At the r²SCAN+rVV10 level, a single Co adatom on two layers of pseudomorphic Ag on Ru(0001) (remark: a lower site may have been missed; the adatom is metastable, as it's lower once it enters or rearranges the surface; the adatom is partly embedded, or the surface buckles under it; the added element's arrangement is assumed) shows a nearest Ag neighbor distance at the minimum-energy binding site of 2.52 angstrom, a height above the topmost atom of the clean surface at the most stable adsorption site of 1.93 angstrom, a Bader charge at the most stable site of 0.24 e and an unsigned Hirshfeld spin moment of the adatom in its ground-state adsorption site of 2.12 μB.